Computed values

Within the Bethe-Salpeter equation for an X-ray absorption spectrum (on r2SCAN's bands), NO2Br in Pmmn is found to have a cross-section at the first peak of the N K edge by the Bethe-Salpeter equation of 9.781 Mb.
NOBF$_{4}$ in No. 8 was studied in the Bethe-Salpeter equation for an X-ray absorption spectrum (on r2SCAN's bands), where its cross-section at the first peak of the N K edge by the Bethe-Salpeter equation equals 16.527 Mb.
NO$_{2}$H$_{3}$F$_{4}$ in No. 146 was studied in the Bethe-Salpeter equation for an X-ray absorption spectrum (on r2SCAN's bands), where its cross-section at the first peak of the N K edge by the Bethe-Salpeter equation equals 15.56 Mb.
Within the Bethe-Salpeter equation for an X-ray absorption spectrum (on r2SCAN's bands), NO$_{2}$H$_{4}$F$_{5}$ in No. 82 is found to have a cross-section at the first peak of the N K edge by the Bethe-Salpeter equation of 15.487 Mb.